interface between AuCu$_{3}$ and β-Ga$_{2}$O$_{3}$($\bar{2}$01)
functional: DFT (r2SCAN)
interface energy: 1.49 J/m²

interface between ZrSi$_{2}$ and β-Ga$_{2}$O$_{3}$(001)
functional: DFT (r2SCAN)
interface energy: -0.61 J/m²

interface between MgAu and 3C-SiC(110)
functional: DFT (r2SCAN)
interface energy: 2.00 J/m²

interface between TaSi$_{2}$ and InAlAs$_{2}$(110)
functional: DFT (r2SCAN)
interface energy: 1.69 J/m²

interface between AuIn$_{2}$ and BAs(001)
functional: DFT (r2SCAN)
interface energy: 0.58 J/m²

interface between Ni$_{2}$Si and InAlP$_{2}$(110)
functional: DFT (r2SCAN)
interface energy: 1.34 J/m²

AuPb2 on Si(111)
functional: DFT (r2SCAN)
interface energy: 0.62 J/m²

interface between NiB and BP(001)
functional: DFT (r2SCAN)
interface energy: 1.23 J/m²

interface between YTe and AlGaN$_{2}$(000$\bar{1}$)
functional: DFT (r2SCAN)
interface energy: 0.24 J/m²

interface between PdGa$_{5}$ and GaN(10$\bar{1}$0)
functional: DFT (r2SCAN)
interface energy: 0.94 J/m²

Ti on F-terminated diamond(110)
functional: DFT (r2SCAN)
interface energy: -3.74 J/m²

interface between Ag and SiGe(110)
functional: DFT (r2SCAN)
interface energy: 0.88 J/m²

interface between CoSi and GaN(000$\bar{1}$)
functional: DFT (r2SCAN)
interface energy: 1.82 J/m²

interface between Mg$_{3}$La and ZnO(0001)
functional: DFT (r2SCAN)
interface energy: -7.73 J/m²

interface between V$_{3}$Si and Si(111), with Ga segregation
functional: DFT (r2SCAN)
interface energy: 0.76 J/m²

interface between LaPt$_{2}$ and GaN(0001)
functional: DFT (r2SCAN)
interface energy: 1.35 J/m²